DFT results

- L12 PtPd3 (Pm-3m, No. 221): DFT (LDA) volume 14.2 Å³ per atom
- WPt5 (P-62m, No. 189): r2SCAN+SOC volume 15.2 Å³ per atom
- ordered AgBr0.75I0.25 (I-42m, No. 121): PET-OMat-S (machine-learned potential) volume 32.6 Å³ per atom
- CsRbK2ZnAs2 (R3m): DFT-PBEsol volume 38.9 Å³ per atom